DFT results

Crystal  Symmetry  System  Functional  Remark  Electron affinity [eV]
Cs2GeI4  I4/mmm, #139  (100) facet, thickness t = 14.5 Å  HSE06  -  3.53
Hg2SiS4  I-42m, #121  (101) facet, thickness t = 10.1 Å  LDA  -  4.75
HfBa2S2Se2  I4/mmm, #139  (100) facet, thickness t = 9.8 Å  r2SCAN  -  3.10
CuAsO4  I41md, #109  (110) facet, thickness t = 9.0 Å  r2SCAN  -  7.61
Ba4N2HBr  R-3m, #166  (11-20) facet, thickness t = 4.0 Å  TM  -  1.32
Zn2MgTe3  Cmc21, #36  (010) facet, thickness t = 11.4 Å  HISS  -  3.03
Cs2RbAsF6  Fm-3m  (110) surface, 10.0 Å film  HSE06  -  1.37
Sn2Pb2MgS5  R3m, #160  (11-20) facet, thickness t = 8.0 Å  r2SCAN+SOC  -  3.40
Na2KP  Pmmn, #59  (010) facet, thickness t = 16.0 Å  vdW-DF3-opt2  -  2.58
Sr3SSe2  Immm, #71  (010) facet, thickness t = 12.3 Å  v2-sregTM  -  2.22
PtSnS2Se2  -  neutral antisite S on the Se sublattice (SSe) (next to 1 Pt and 2 Sn) in a sheet, supercell size: 36 atoms  r2SCAN+D3(BJ)-ATM  doubtful  4.60
NiGaO3  R-3  (001) surface, 8.8 Å film  HSE06  -  4.82
PtY2Te  R3m, #160  (11-20) facet, thickness t = 6.2 Å  HSE06  -  3.17
Zn3Se2Te  I-4m2  (100) surface, 6.1 Å film  PBEsol  -  3.76
At2Br  C2, #5  2D sheet, layer number N = 1  r2SCAN+D3(BJ)  -  4.78
CdPb2S3  Immm, #71  (001) facet, thickness t = 12.1 Å  r2SCAN  -  3.20
Zn2MgP2  P-3m1, #164  (11-20) facet, thickness t = 7.8 Å  TASK  -  2.60
KH2NiPO5  Pmn21, #31  (100) facet, thickness t = 11.0 Å  HSE06  -  2.20
NiBa2F6  P-3m1, #164  (0001) facet, thickness t = 9.0 Å  r2SCAN+rVV10  -  0.99
PbMgSSe  P-6m2, #187  (11-20) facet, thickness t = 3.9 Å  HSE06@PBE  -  3.13
NaCuBrI  P3m1  (11-20) surface, 8.7 Å film  BEEF-vdW  -  3.05
Sr2RuH6  Fm-3m  (110) surface, 10.6 Å film  TPSS  -  1.74
fergusonite NbLuO4  C2/c, #15  (110) facet, thickness t = 14.0 Å  HSE06  -  1.33
SnBiSe3  P21/m  (010) surface, 8.1 Å film  WC  -  3.96
RhSbSe4  -  sheet  r2SCAN  -  4.95
CsSnS3  P-1  (110) surface, 14.4 Å film  r2SCAN+rVV10+SOC  -  3.12
SnCaSr  F-43m, #216  (110) facet, thickness t = 8.2 Å  WC  -  3.21
InSe2  -  neutral Se-site vacancy (VSe) (next to 3 In) in a sheet, supercell size: 24 atoms  HSE06  doubtful  6.11
La2OSe2  Cmc21, #36  (100) facet, thickness t = 8.3 Å  r2SCAN  -  2.36
BiSnCs  P63mc, #186  (10-10) facet, thickness t = 4.0 Å  r2SCAN  -  3.59
ZnTiO3  Cmc21  (110) surface, 11.8 Å film  WC  -  4.04
HfGeO4  I41/amd, #141  (110) facet, thickness t = 11.8 Å  r2SCAN  -  3.95